First-principles data

Task: estimate the PBEsol0 result for coloradoite (mercury telluride).
Answer: computed largest energy gap near the Fermi level 0.805 eV and computed gap between the highest occupied and lowest unoccupied levels 0.805 eV
In the lab, it shows a band gap of 0.0 eV (zincblende, 298 K, zero-gap, direct).

Q: What does DFT (PBEsol) give for InGaAl2P4 [Pmm2]?
A: The computed largest energy gap near the Fermi level is 1.420 eV and the computed gap between the highest occupied and lowest unoccupied levels is 1.420 eV.